{"formula": "Nb2PtAl3", "sg": "Cmmm", "case": "-1% equibiaxial strain in (001)", "xc": "PET-OMAD-S (machine-learned potential)", "E(ε) − E(0) [meV atom⁻¹]": 2.067, "mean in-plane normal stress in the tension-positive convention [GPa]": -2.148}
{"formula": "ordered Mg0.75Zn0.25O", "sg": "Cmmm", "case": "at a pressure of 2 GPa", "xc": "r2SCAN meta-GGA", "lattice parameter a [angstrom]": 5.937, "cell parameter along the b axis [angstrom]": 8.399, "cell length c [angstrom]": 2.973, "density [g/cm³]": 4.531, "average distance from each atom to its closest neighbor [angstrom]": 2.088, "minimum first-shell distance around O [angstrom]": 2.075}
{"formula": "TiCr5", "sg": "C2/m", "case": "constrained to the TiV5 lattice", "xc": "HSE06 hybrid DFT", "computed energy gap [eV]": 0.00}
{"formula": "RuSi2", "sg": "P4/mmm", "xc": "HSE06 hybrid DFT", "computed energy gap [eV]": 0.00}